At the ωB97M-V//PBE0-D3(BJ) level, the gas-phase reaction Ga(NMe2)3 + NH3 → Ga(NH2)(NMe2)2 + HNMe2 (remark: not checked against measurements) shows a reaction enthalpy at 298 K of -0.9 kJ/mol, a Gibbs energy of reaction at 298 K and 1 bar of -12 kJ/mol, a Gibbs energy of reaction at 500 K and 1 bar of -21 kJ/mol and a Gibbs energy of reaction at 700 K and 1 bar of -30 kJ/mol.

At the r2SCAN on HSE06 geometries level, a vacancy of Sn in rutile SnO2 in P42/mnm (charge -1, spin 1/2, about C1 symmetry, nucleus: Sn with 6 O at 2.01 to 2.39 Å, 2.39 Å from the atom with the most spin) (remark: the state is in doubt; the isotropic part lacks core polarization) shows an isotropic ¹¹⁹Sn hyperfine coupling a of 142 MHz and an axial ¹¹⁹Sn hyperfine coupling b (A∥ = a + 2b) of 0.92 MHz.

According to r²SCAN, an O atom (bonded to 2 In and 1 Ga; 2.75 Å from the defect) at interstitial H (charge -1; as H on metal; nearest metals In at 1.8 Å, Ga at 2.7 Å, Zn at 2.8 Å, Ga at 3.1 Å and In at 3.3 Å) in low-density amorphous structure of InGaZnO$_{4}$ at 4.75 grams per cubic centimetre (remark: not checked against measurements; a learned potential made the glass; usually not the lowest form at this charge; without the cell's charged background, about 0.2 eV higher per unit of positive charge; with the core hole its sign may differ) has an initial-state O 1s binding-energy shift (relative to its element's mean in the defect-free film) of 0.24 eV and an initial-state O 1s binding-energy shift (relative to the same atom without the defect) of -0.54 eV.

According to binary-encounter-Bethe (BEB) theory on Hartree-Fock orbitals with an ωB97M-V threshold, gaseous PBr2 (name: phosphorus dibromide) (remark: not checked against measurements) has a peak total electron-impact ionization cross section of 11.3 Å² and an electron energy at the peak of the ionization cross section of 61 eV.

At the a mean-field microkinetic model on r2SCAN+rVV10//rev-vdW-DF2 (worse than guessing on published processes) level, NiAl thermal ALD on Al/Ni-terminated NiAl(110) using NiCl$_{2}$ followed by Al(CH$_{3}$CH(CH$_{2}$)CH$_{3}$)3 (doses: 10 Pa for 2 s then 100 Pa for 10 s, with 5 s purges) (remark: this model missed its lab check; growth from the precursor alone may be false; self-limited growth, off the film's composition, with solid C favoured) shows a net Al growth per cycle (100 °C) of 0.00 atoms/nm², a net Ni growth per cycle (100 °C) of 1.1 atoms/nm², a net Al growth per cycle (200 °C) of 0.00 atoms/nm², a net Ni growth per cycle (200 °C) of 3.5 atoms/nm², a net Al growth per cycle (300 °C) of 0.36 atoms/nm² and a net Ni growth per cycle (300 °C) of 3.4 atoms/nm².

According to harmonic transition-state theory on RPBE//rev-vdW-DF2, the reaction AlH3(N(CH3)3)* → AlH3* + N(CH3)3* on Al-terminated θ-CuAl2(001) precovered with 21.9 Cu per nm² (periodic surface cell of 1.46 square nanometres) (remark: the layer has a lower arrangement that the search missed; the barrier may be far too high, as the path may not begin at the reactant's lowest pose; the surface itself rearranges; counts from the reactant's rearranged layer; the top may be too high, as its layer is in a higher form than the reactant's; the layer is metastable; may be too fast, as any rise to the separated fragments isn't counted) has a log10 of the reaction probability per collision from the gas (300 °C) of -4.6.

According to rev-vdW-DF2//r2SCAN+rVV10, isopropoxodimethylaluminium adsorbed on a full inhibitor layer of butanethiol (bound by BuSH → C4H9* + S* + ½ H2; 2.7 per nm²), less one molecule per cell, on bare W(110) (1.48 nm² cell) (remark: not checked against measurements) has a molecular adsorption energy (negative if bound) of -2.06 eV.

According to HISS, a substitutional N impurity at the O site in monoclinic Ga$_{2}$O$_{3}$ (O site with 3 Ga ligands, mean bond length 1.87 Å, net spin moment 1 μB when the charge is +2 and 0 μB when it is +1, metastable geometry at charge +2) (remark: such values missed their lab check) has a relaxation energy (charge +2, from the geometry of charge +1) of 1.10 eV, a Huang Rhys factor (charge +2, from the geometry of charge +1) of 29, an effective phonon energy (charge +2, along the +2/+1 configuration coordinate) of 31 meV, a relaxation energy (charge +1, from the geometry of charge +2) of 1.60 eV, a Huang Rhys factor (charge +1, from the geometry of charge +2) of 39 and an effective phonon energy (charge +1, along the +2/+1 configuration coordinate) of 37 meV.